C₁₄H₁₂O₈S₄ (P1̄, no. 2) | r2SCAN+rVV10 | bulk elastic modulus 14 GPa
Y3MnGaS7 (P63) | DFT (r2SCAN) | bulk elastic modulus 62 GPa
ScTaB₄ (Immm, no. 71) | DFT (r2SCAN) | bulk elastic modulus 260 GPa
VFeCoRh (I4̄m2, no. 119) | DFT (r2SCAN) | bulk elastic modulus 184 GPa
Ca₂Pd₂Zn₁₅ (R3̄m, no. 166) | DFT (r2SCAN) | bulk elastic modulus 86 GPa
TaW₄ (I4/m, no. 87) | DFT (r2SCAN) | bulk elastic modulus 296 GPa
Pr₂Mo₂C₃ (P2₁/c, no. 14) | DFT (r2SCAN) | bulk elastic modulus 152 GPa
dithionitronium hexafluoroarsenate (C2/m, no. 12) | r2SCAN+rVV10 | bulk elastic modulus 20 GPa
SrRhGa₆ (P4/mmm, no. 123) | DFT (r2SCAN) | bulk elastic modulus 78 GPa
Y₆CoRh₅ (Cmmm, no. 65) | DFT (r2SCAN) | bulk elastic modulus 108 GPa
TaSeS (R3m, no. 160) | r2SCAN+rVV10 | bulk elastic modulus 51 GPa
MgSeO₃·2H₂O (P2₁/c, no. 14) | DFT (r2SCAN) | bulk elastic modulus 50 GPa